Computed values

We ran RPBE+D4 on volume diffusion of copper in its own lattice (remark: the same calculation in r2SCAN missed its lab check) and found that its activation energy including any defect formation is 2.53 eV.